Calculated properties

| Formula | Space group | Case | Theory | Remark | Result |
|---|---|---|---|---|---|
| Hf2Cu2SnSiAs2 | P-4m2 | - | DFT-PBEsol | - | mean atomic volume 16.5 Å3/atom |
| Ti2Cu3Al | P6_3/mmc | Ga_Al center, 1/6 substitution | WC | - | DOS near EF (about ±0.4 eV) 0.852 states/eV per atom; spin polarization near the Fermi level 22.71 %; total magnetization of the cell 16.56 μ_B; largest local spin magnetic moment μ_spin 1.162 μ_B |
| Sc2Au3In | P-3m1 | Au_In⁰ center, cell size N_atoms = 36 | DFT (r2SCAN) | - | DOS near EF (about ±0.4 eV) 0.487 states/eV per atom |
| Be26AsTe27 | F-43m | - | DFT-PBEsol | - | calculated largest energy gap near the Fermi level 0.923 eV; calculated highest occupied to lowest unoccupied eigenvalue gap 0.000 eV |
| Rb2PdPtO4 | Amm2 | - | PBEsol+DMFT | - | highest long-lived on-site d-electron moment in the paramagnetic (PM) phase 0.066 μ_B; largest unscreened (instantaneous) d-shell local moment 0.905 μ_B; effective mass enhancement 1.007 |
| YAsO | Imm2 | - | BLYP | - | DOS near EF (about ±0.2 eV) 0.177 states/eV per atom |
| In2Ga4As5Sb | Pm | Fe_Ga center (site 1 of 4), 1/8 substitution | hybrid DFT (HSE06) | doubtful: it includes the strain energy of another functional's geometry | energy of substitution 1.10 eV |
| Sc4Co2Au | R-3m | (0001) face, film thickness 7.1 Å | DFT (r2SCAN) | - | E_surf 1.26 J/m^2 |
| RhZn7 | Fm-3m | Zn_Rh⁰ center, cell size N_atoms = 32 | OFR2 | - | DOS near EF (about ±0.4 eV) 0.281 states/eV per atom |
| CdInGaO4 | Cm | V_O⁰ center (next to 1 Cd, 1 Ga and 2 In), supercell size: 28 atoms, reference: pure elements | BEEF-vdW | doubtful: it includes the strain energy of another functional's geometry | energy of formation 2.76 eV |
| AgCu5Zn4 | P4/mmm | (110) face, film thickness 8.3 Å | r²SCAN+rVV10 | doubtful: the cells may differ in a second way, such as a distortion that only some of them made, so their differences needn't come from the stated change | DOS near EF (about ±0.2 eV) 0.329 states/eV per atom |
| SrNiSnGe2 | I4mm | V_Sr⁰ center, supercell size: 25 atoms, reference: pure elements | DFT-PBEsol | - | energy of formation 2.86 eV |
| Pt7Ag2 | P-31m | - | PET-MAD-S 1.6 (machine-learned potential) | - | minimum optical phonon frequency ω_min at the Γ point (imaginary modes negative) 53.32 cm^-1 |
| NbRuCo4 | F-43m | - | DFT-PBEsol | - | DOS near EF (about ±0.4 eV) 1.327 states/eV per atom; spin polarization near the Fermi level -37.61 %; largest local spin magnetic moment μ_spin 1.407 μ_B |
| Ti2CrSi2 | P4/mbm | - | SevenNet-0 (machine-learned potential) | - | enthalpy of formation -0.71 eV atom⁻¹ |
| CdIn4As4Se | R3m | Ge_As center (site 1 of 4), 1/16 substitution | DFT (r2SCAN) | doubtful: the moment doesn't fit the electron count, so bands are partly filled on this k-mesh | total magnetization of the cell 0.556 μ_B; largest local spin magnetic moment μ_spin 0.126 μ_B |